| crystal | symmetry | case | functional | remark | result | experiment |
|---|---|---|---|---|---|---|
| tellurantimony (antimony(III) telluride) | - | nanosheet, 2-layer slab | LDA | - | electron affinity χ 4.57 eV | - |
| hexagonal yttria(11-20) | P-3m1, trigonal | thickness t = 3.7 Å | HSE06@PBE | - | electron affinity χ 1.58 eV | Y2O3 (Ia-3): electron affinity = 1.84 eV |
| AlGa3AsP3 | R3m | - | GGA-PBEsol | doubtful | ε_∞ (isotropic average) 10.55; static refractive index n(0) averaged over directions 3.249 | - |
| Ge3N4 (germanium nitride) | I-43d, cubic | Sb_Ge center, on 1 of 12 sublattice sites | GGA-PBEsol | doubtful | ΔE_sub 3.30 eV | - |
| Fe2Co2Ni | C2/m | (001) surface, 10.9 Å film | vdW-DF-C09 | - | E_vac − E_F 3.97 eV | - |
| LiSc2Pt(110) | Fm-3m, cubic | thickness t = 6.9 Å | r²SCAN | - | surface energy 1.36 J m-2 | - |
| ordered Sb0.5As1.5In | P-6m2, hexagonal | neutral In_Sb center, 24 atoms per supercell, pure elements as reference | WC | doubtful: it includes the strain energy of another functional's geometry | defect formation enthalpy ΔH_f -0.41 eV | - |
| PdTa2S3TeSe2 | - | sheet | AM05 | doubtful: it includes the strain energy of another functional's geometry | formation energy -0.69 eV atom⁻¹ | - |
| Ca4BiSbO | Cmcm | - | GGA-PBE | - | electron band mass 0.22 m_0 | - |
| B2 HfRu(110) | Pm-3m, cubic | thickness t = 9.1 Å | GGA-PBEsol | - | avg. NN distance r_NN 2.703 Å; film thickness measured between the outermost atomic centers 6.793 Å; shortest interatomic distance d_min 2.639 Å | - |
| ZnAlGaSe4 | I-4, tetragonal | - | GGA-PBE | - | formation energy -0.74 eV atom⁻¹ | - |
| Ru2Fe4Co5Ni | I4/mmm | - | GGA-PBEsol | - | formation energy 0.08 eV atom⁻¹ | - |
| CoTi | - | (110) film, about 8 Å thick, with Mn for the outermost Ti | PW91 | - | magnetization M 1.18 Bohr magnetons per atom | - |
| ZrMoN2 | P-6m2, hexagonal | O_N center, on 1 of 18 sublattice sites | GGA-PBEsol | - | ΔE_sub -1.20 eV | - |
| Pb3ZrTi2O9 | Pmm2 | N substituting for O (site 3 of 6), 1 in 18 | HSE | - | calculated highest occupied to lowest unoccupied eigenvalue gap 1.277 eV | - |
| CsCl-type LiHg(110) | Pm-3m, cubic | thickness t = 11.5 Å | LDA | - | DOS within ~0.2 eV of E_F 0.373 states/eV per atom | - |